Within r2SCAN, YHf2P3 [P-3m1] is found to have a lightness (L*) of 62, an a* of 1, a CIELAB b* of -5 and a C* (CIELAB color) of 6.

cubic praseodymium dihydride was studied in r2SCAN, where its lightness (L*) equals 58, its a* equals -4, its CIELAB b* equals -7 and its C* (CIELAB color) equals 7.

Within r2SCAN, HfNbFe2 [Fm-3m] is found to have a lightness (L*) of 80, an a* of 3, a CIELAB b* of 0.00 and a C* (CIELAB color) of 3.

Y2NiIrIn4 [Amm2] was studied in r2SCAN, where its lightness (L*) equals 77, its a* equals 1, its CIELAB b* equals 2 and its C* (CIELAB color) equals 2.